DFT results

- Sc3S2 (R-3m), neutral S vacancy, 35-atom cell, Sc-rich: r2SCAN+D3(BJ) formation energy 0.31 eV
- VW3N4 (Pmm2), neutral C interstitial, 32-atom cell, from the pure elements: PET-OMat-S (machine-learned potential) formation energy 3.77 eV
- ZrMnPt2 (P4/mmm, #123), C(i)⁰, 32-atom host supercell, chemical potentials taken from the elemental phases: SOGGA (remark: doubtful: it includes the strain energy of another functional's geometry) formation energy 1.31 eV
- La2Pt3InGa4 (P-4m2, #115), Ga(La)⁰, 30-atom host supercell, chemical potentials taken from the elemental phases: PBEsol formation energy 3.74 eV
- Mg2NbRh4In (P4/mmm, #123), V(Nb)⁰, 32-atom host supercell, chemical potentials taken from the elemental phases: MACE-MPA-0 (machine-learned potential) formation energy 2.67 eV
- TiPt3Se8 (P-3m1, #164), Se(Pt)⁰ (site 2 of 2), 36-atom host supercell, chemical potentials taken from the elemental phases: r2SCAN+SOC (remark: doubtful: it includes the strain energy of another functional's geometry) formation energy 2.12 eV
- CuInW2O8 (P2, #3), V(W)⁰ (site 2 of 2), 24-atom host supercell, chemical potentials taken from the elemental phases: MS1 (remark: doubtful: it includes the strain energy of another functional's geometry) formation energy 10.79 eV
- ordered Cd0.2Zn0.8S0.2Se0.8 (I-4m2, #119), V(Zn)⁰ (next to 4 Se), 30-atom host supercell, chemical potentials taken from the elemental phases: r2SCAN formation energy 3.84 eV
- PdAu14In (Amm2, #38), V(Au)⁰ (site 4 of 7), 32-atom host supercell, chemical potentials taken from the elemental phases: HSE06 (remark: doubtful: it includes the strain energy of another functional's geometry) formation energy 0.47 eV
- KAgCdS2 (P2/c), neutral Cd interstitial, 30-atom cell, from the pure elements: PBEsol formation energy 1.70 eV
- Nb2Mn3Ir (P6_3/mmc, #194), V(Mn)⁰, 36-atom host supercell, chemical potentials taken from the elemental phases: PBEsol (remark: doubtful: the cells may be in different spin or electronic states, so their differences needn't come from the stated change) formation energy 2.64 eV
- ordered Mg0.125Cd0.25Zn0.625O (Pm, #6), V(Cd)⁰ (site 1 of 2), 32-atom host supercell, chemical potentials taken from the elemental phases: r2SCAN+D3(BJ) (remark: doubtful: it includes the strain energy of another functional's geometry) formation energy 5.14 eV
- BaH4P2O8 (Pccn), neutral H vacancy (site 2 of 2), 60-atom cell, from the pure elements: PBEsol+D3(BJ) (remark: doubtful: it includes the strain energy of another functional's geometry) formation energy 3.21 eV
- Ta8Mo (I4/mmm, #139), H(i)⁰, 27-atom host supercell, chemical potentials taken from the elemental phases: r2SCAN+SOC (remark: doubtful: it includes the strain energy of another functional's geometry) formation energy -0.53 eV
- TiGeO4 (Cm), neutral O vacancy (site 5 of 8), 36-atom cell, from the pure elements: PBEsol formation energy 4.92 eV
- Zr2NbCN2 (I4/mmm, #139), V(Zr)⁰, 30-atom host supercell, chemical potentials taken from the elemental phases: MACE-MPA-0 (machine-learned potential) formation energy 3.67 eV